Computed values

| compound | space group | system | functional | remark | result |
|---|---|---|---|---|---|
| ruthenium aluminide (RuAl) | Pm-3m | boron trapped by the aluminum vacancy, 8 Ru and 6 Al around B, counting Al vacancy formation relative to pure Al, B supplied by B<sub>2</sub>H<sub>6</sub> with loss of H<sub>2</sub> | PBEsol on rescaled r2SCAN geometries | not checked against measurements | heat of solution without zero-point correction 2.02 eV; zero-point-corrected dissolution energy (zero-point term from r²SCAN) 1.63 eV |
| gas-phase reaction Rh(acac)3 → Rh(acac)2 + acac | - | acac: acetylacetonate | a collision-limit estimate on ωB97M-V//PBE0-D3(BJ) with Lindemann falloff | not checked against measurements | log k upper limit (base 10, k in s⁻¹) at 300 °C and 100 Pa N<sub>2</sub> -3.0 |
| interstitial C at the asymmetric Σ51 (1 -4 0)/(-10 -2 7) GB (48.9°) in bcc Mo | - | MLIP stability rank 37/123 (rank 1 most stable), solute coverage 0.81 atoms/nm² | DFT-r2SCAN | not checked against measurements; the solute changed the boundary's structure | segregation energy, E<sub>seg</sub> = E(segregated) − E(most stable site in bulk Mo) -1.44 eV |
| non-crystalline Al<sub>2</sub>O<sub>3</sub> with 7.2 surface OH groups per square nanometer | - | reaction SiMe2(nOct)(NMe2) → SiMe2(nOct)* + NMe2* (SiMe2(nOct)(NMe2) = (dimethylamino)dimethyl(octyl)silane), 2.22 nm² of surface per supercell | ωB97M-V//r2SCAN+rVV10 | not checked against measurements; one patch of a glass that a learned potential made; other bonds change too; the slab has a lower form | reaction energy with the products still adsorbed, referenced to the separated reactants -0.72 eV |